Computed values

amorphous InGaZnO4 (cooled at 3 K/ps), In atom (bonded to 5 O; 3.17 Å from the defect) at interstitial H (charge -1; as a hydroxyl; nearest metals Ga at 2.3 Å, Ga at 2.5 Å, In at 2.7 Å, In at 2.9 Å and Ga at 2.9 Å) by r2SCAN (remark: not checked against measurements; a learned potential made the glass; it may ionize in a larger cell; metals trap two of the electrons, and in HSE06 such forms are almost never as stable as charge +1; includes a lasting rearrangement of the glass; without the cell's charged background, about 0.2 eV higher per unit of positive charge; with the core hole its sign may differ) -> initial-state In 1s binding-energy shift (relative to its element's mean in the defect-free film) 0.39 eV, initial-state In 1s binding-energy shift (relative to the same atom without the defect) 0.11 eV
reaction Ru(tmm)(CO)3(g) + 11 O3(g) → Ru(s) + 4 CO2(g) + 3 CO(g) + 11 O2(g) + 3 H2O(g), tmm: trimethylenemethane by rev-vdW-DF2 (remark: this method missed its lab check, putting depositions too far uphill) -> electronic reaction energy -35.20 eV, reaction free energy with each gas at 1 bar (200 °C) -41.36 eV, reaction free energy with each gas at 1 bar (300 °C) -42.66 eV, reaction free energy with each gas at 1 bar (400 °C) -43.92 eV
amorphous Al2O3 with 7.2 F per nm², reaction Al* + 3 F* + CO(g) → Al vacancy + AlF3(CO)(g) at a top Al atom (originally bonded to 2 O and 2 F), 1.11 nm² cell by r²SCAN+rVV10 (remark: not checked against measurements; one patch of a glass that a learned potential made; the surface is metastable, as it has a lower form) -> overall reaction energy per atom removed 2.58 eV
amorphous SiO2 with 4.1 OH per nm², reaction O-[C3H9Si]* + Ru(acac)3 → O-Ru(acac)2* + [C3H9Si]acac (Ru(acac)3 = tris(acetylacetonato)ruthenium) at a full inhibitor layer of (dimethylamino)trimethylsilane (bound by SiMe3(NMe2) + H* → SiC3H9* + C2H7N; 2.8 per nm²), 1.45 nm² cell by rev-vdW-DF2//r²SCAN+rVV10 (remark: not checked against measurements; from a constrained structure, not a true saddle; one patch of a glass that a learned potential made; the slab has a lower form) -> transition-state energy (relative to the separated reactants) 3.54 eV
4-atom Mo cluster on hydroxylated monoclinic HfO2(-111), with 2.3 terminal OH and 2.3 bridging OH per nm², most favorable stacked or standing-up configuration by r²SCAN+rVV10 -> shortest Mo-Mo distance within the cluster 2.15 Å, shortest distance to a surface O atom 2.15 Å, net Bader charge on the cluster 0.76 e, net Hirshfeld spin moment on the cluster 0.0 μB, adhesion energy against the free cluster frozen in this shape (positive if bound) 5.78 eV
otherwise Cl-passivated Si(001)-2×1 surface, reaction Si2H6(g) → Si2H5* + H* (dissociative adsorption) at the two atoms of one dimer (bare Si and bare Si), surface cell area 2.36 nm² by transition-state theory on rev-vdW-DF2//r²SCAN+rVV10 (remark: r2SCAN+rVV10 missed its lab check on barriers) -> log10 of the rate of crossing the barrier in s⁻¹ (from the gas at 1 Torr, per free site, 400 °C) 3.7, log10 of the rate of crossing the barrier in s⁻¹ (from the gas at 1 Torr, per free site, 600 °C) 3.2, log10 of the rate of crossing the barrier in s⁻¹ (from the gas at 1 Torr, per free site, 800 °C) 3.0, log10 of the rate of crossing the barrier in s⁻¹ (from the gas at 1 Torr, per free site, 1000 °C) 2.9, log10 of the rate constant of crossing the barrier in s⁻¹ (from the adsorbed state, 400 °C) 10.2, log10 of the rate constant of crossing the barrier in s⁻¹ (from the adsorbed state, 600 °C) 10.7